Calculated properties

ScSbS3 (P2_1/m) by r²SCAN+rVV10 => density 3.42 g/cm³, energy above competing phases 53 meV/atom, cohesive energy 4.46 eV/atom
PbTe3 (P4/mmm) by r2SCAN meta-GGA => density 7.27 g/cm³, energy above competing phases 65 meV/atom, cohesive energy 2.59 eV/atom, states at Fermi level 0.38 per eV per atom